Calculated properties

crystal, case, method, remark, result
amorphous oxide of In and Ga in the atomic ratio 2:1, "O atom (bonded to 1 In and 2 Ga at 1.85 to 2.18 Å), quenched sample no. 8, free of defects", r²SCAN with semicore states, such values missed their lab check; a learned potential made the glass, quadrupole coupling C_Q of ¹⁷O 6.93 MHz
amorphous In-Ga-Zn oxide (In:Ga:Zn = 2:3:1), "O atom (bonded to 2 In and 1 Ga; 2.24 Å from the defect) at an O vacancy (charge +2; the missing O was bonded to 1 In and 2 Ga; nearest metals Ga at 1.9 Å, In at 2.0 Å, Ga at 2.2 Å, In at 2.9 Å and Ga at 3.6 Å)", r2SCAN, such values missed their lab check; a learned potential made the glass; includes a lasting rearrangement of the glass, quadrupole coupling C_Q of ¹⁷O 6.58 MHz; field-gradient asymmetry η 0.17
amorphous Ga-Zn oxide (Ga:Zn = 2:1), "O atom (neighbours Ga at 1.91 Å (which has 4 O), Ga at 1.97 Å (4 O), Ga at 2.09 Å (5 O), Zn at 2.25 Å (4 O); 2.0 Å from the defect) at an O vacancy (charge +2; the missing O was bonded to 2 Ga and 1 Zn; nearest metals Zn at 1.9 Å, Ga at 1.9 Å, Ga at 3.0 Å, Zn at 3.3 Å and Ga at 3.5 Å)", HSE06 on r²SCAN geometries, such values missed their lab check; a learned potential made the glass, quadrupole coupling C_Q of ¹⁷O -3.07 MHz; field-gradient asymmetry η 0.34
"amorphous mixed oxide of indium, gallium and zinc in the atomic proportions 3:2:1", "O atom (bonded to 2 In and 2 Ga; 2.94 Å from the defect) at an O vacancy holding two H (charge 0; as two H on metals; the missing O was bonded to 1 In and 2 Ga; nearest metals Ga at 2.1 Å, In at 2.1 Å, Ga at 2.4 Å, Ga at 3.2 Å and In at 3.7 Å)", r2SCAN, such values missed their lab check; a learned potential made the glass, quadrupole coupling C_Q of ¹⁷O -2.62 MHz; field-gradient asymmetry η 0.25
"amorphous mixed oxide of indium, gallium and zinc in the atomic proportions 2:1:3", "O atom (bonded to 2 In, 1 Ga and 1 Zn at 1.88 to 2.40 Å), quenched sample no. 7, free of defects", r²SCAN with semicore states, "such values missed their lab check; a learned potential made the glass; the sign means little, as η is near 1", quadrupole coupling C_Q of ¹⁷O 3.48 MHz
amorphous InGaZnO4 (cooled at 3 K/ps), "O atom (of a hydroxyl; neighbours Ga at 1.89 Å (which has 4 O), Zn at 2.03 Å (4 O), Zn at 2.13 Å (5 O); H at 1.018 Å; 1.02 Å from the defect) at interstitial H (charge +1; as a hydroxyl; nearest metals Ga at 2.2 Å, Zn at 2.4 Å, Zn at 2.4 Å, Zn at 2.5 Å and In at 2.7 Å)", LAK on r²SCAN geometries, "such values missed their lab check; a learned potential made the glass; the sign means little, as η is near 1", quadrupole coupling C_Q of ¹⁷O -4.00 MHz; field-gradient asymmetry η 0.94
"amorphous mixed oxide of indium, gallium and zinc in the atomic proportions 1:4:1", "O atom (bonded to 3 Ga; 3.19 Å from the defect) at an O vacancy (charge 0; the missing O was bonded to 1 In, 2 Ga and 1 Zn; nearest metals Ga at 1.5 Å, Zn at 1.8 Å, In at 2.3 Å, Ga at 2.8 Å and Zn at 3.1 Å)", HSE06 on r²SCAN geometries, such values missed their lab check; a learned potential made the glass, quadrupole coupling C_Q of ¹⁷O 4.83 MHz